Calculated properties

The Nb–N complex (Nb_Zr–N_O) in baddeleyite (ZrO₂) (charge -1, spin 1/2, on the O site with 4 Zr at a mean 2.21 Å, about C1 symmetry, nucleus: Nb with 6 O at 2.03 to 2.28 Å and 1 N at 2.04 Å, part of the defect and with the most spin) was studied in hybrid DFT (HSE06) (remark: transition-metal guests' couplings missed their lab check; the orbital term is left out, and may be large), where its dipolar ⁹³Nb hyperfine coupling T (A∥ = A_iso + 2T) equals -95.1 MHz.

The Nb–F complex (Nb_Hf–F_O) in monoclinic HfO₂ (charge -1, spin 1/2, on the O site with 3 Hf at a mean 2.08 Å, about C1 symmetry, nucleus: Nb with 6 O at 2.10 to 2.28 Å and 1 F at 2.24 Å, part of the defect and with the most spin) was studied in hybrid DFT (HSE06) (remark: transition-metal guests' couplings missed their lab check; this charge is never the stable one; the orbital term is left out, and may be large), where its dipolar ⁹³Nb hyperfine coupling T (A∥ = A_iso + 2T) equals -71.8 MHz.